* melt-quenched amorphous (HfO2)0.43(TiO2)0.37(ZrO2)0.2: r²SCAN (remark: a learned potential made the glass) static dielectric constant 23.8
* melt-quenched amorphous (Al2O3)0.613(HfO2)0.194(SiO2)0.194: r²SCAN (remark: a learned potential made the glass) static dielectric constant 9.24
* amorphous Ge26Ga8Se66: HSE06 (remark: a learned potential made the glass) calculated gap without tail states 2.19 eV
* melt-quenched amorphous Al0.7Si0.3O1.004N0.43: r2SCAN with HSE06's shift (remark: a learned potential made the glass) calculated Tauc gap 5.11 eV, refractive index at 633 nm 1.776
* a-Fe39Co36B25: r²SCAN (remark: a learned potential made the glass) density 7.683 g/cm³, mean coordination 12.0, mean bond length 2.413 Å, formation energy -0.0114 eV/atom
* melt-quenched amorphous 50.4Bi2O3·22.1Nb2O5·23TiO2·4.4Al2O3: r2SCAN with HSE06's shift (remark: a learned potential made the glass) calculated Tauc gap 3.57 eV, refractive index at 633 nm 2.360
* melt-quenched amorphous 56.9Al2O3·22.8SiO2·14.6HfO2·5.7Y2O3: r2SCAN with HSE06's shift (remark: a learned potential made the glass) calculated Tauc gap 6.03 eV, refractive index at 633 nm 1.707
* amorphous Ge41As13Te25S21: r2SCAN with HSE06's shift (remark: a learned potential made the glass; this method failed a lab check: Tauc gap, between like materials) calculated Tauc gap 0.603 eV
* amorphous Si71K29 oxide: r2SCAN+rVV10 (remark: a learned potential made the glass) density 2.242 g/cm³, Young's modulus 39.8 GPa, mean coordination of the cations 4.72, mean bond length 2.132 Å, formation energy -2.84 eV/atom
* a-Ni84Ta16: r²SCAN (remark: a learned potential made the glass) density 11.11 g/cm³, mean coordination 12.1, mean bond length 2.533 Å, formation energy -0.0629 eV/atom
* melt-quenched amorphous 57.1SnO2·25.7Ga2O3·17.1Al2O3: r2SCAN with HSE06's shift (remark: a learned potential made the glass) refractive index at 633 nm 1.921
* melt-quenched amorphous Si0.57La0.37Y0.06O0.93N0.57: r2SCAN with HSE06's shift (remark: a learned potential made the glass) refractive index at 633 nm 1.983
* amorphous Fe76Co14B10: r²SCAN (remark: a learned potential made the glass) density 7.664 g/cm³, mean coordination 12.5, mean bond length 2.522 Å, formation energy 0.0593 eV/atom
* melt-quenched amorphous 63.9TiO2·13.6La2O3·12.2Al2O3·10.2Nb2O5: r2SCAN+rVV10 (remark: a learned potential made the glass) density 4.484 g/cm³, Young's modulus 102 GPa, mean coordination of the cations 5.87, mean bond length 2.082 Å, formation energy -3.34 eV/atom
* melt-quenched amorphous Ag17Ge50Se12S21: r2SCAN with HSE06's shift (remark: a learned potential made the glass) refractive index at 1550 nm 4.657
* melt-quenched amorphous (SiO2)0.76(MgO)0.24: r2SCAN+rVV10 (remark: a learned potential made the glass) density 2.381 g/cm³, Young's modulus 74.3 GPa, mean coordination of the cations 4.08, mean bond length 1.720 Å, formation energy -2.96 eV/atom
* amorphous La89Hf11 oxynitride with 34% N: r2SCAN+rVV10 (remark: a learned potential made the glass) density 6.427 g/cm³, Young's modulus 74.4 GPa, mean coordination of the cations 5.64, mean bond length 2.425 Å, formation energy -2.86 eV/atom
* melt-quenched amorphous 38.9In2O3·38.9HfO2·22.2MgO: r2SCAN with HSE06's shift (remark: a learned potential made the glass) refractive index at 633 nm 2.033
* amorphous Si67La33 oxynitride with 39% N: r2SCAN with HSE06's shift (remark: a learned potential made the glass) refractive index at 633 nm 1.928
* melt-quenched amorphous 58.6ZnO·25.1HfO2·11.5ZrO2·4.7In2O3: r2SCAN with HSE06's shift (remark: a learned potential made the glass) refractive index at 633 nm 2.040
* melt-quenched amorphous 56.2Ga2O3·28.1MgO·15.6SnO2: r2SCAN+rVV10 (remark: a learned potential made the glass) density 5.131 g/cm³, Young's modulus 117 GPa, mean coordination of the cations 4.75, mean bond length 1.938 Å, formation energy -2.12 eV/atom
* melt-quenched amorphous 25.5In2O3·35.9SnO2·26.2ZnO·12.4Al2O3: r2SCAN+rVV10 (remark: a learned potential made the glass) density 6.102 g/cm³, Young's modulus 118 GPa, mean coordination of the cations 5.28, mean bond length 2.053 Å, formation energy -1.99 eV/atom
* melt-quenched amorphous (ZnO)0.19(TeO2)0.81: r2SCAN with HSE06's shift (remark: a learned potential made the glass) calculated Tauc gap 3.65 eV, refractive index at 633 nm 2.159
* melt-quenched amorphous 48.1In2O3·31.1SnO2·20.7SiO2: r2SCAN with HSE06's shift (remark: a learned potential made the glass) refractive index at 633 nm 2.024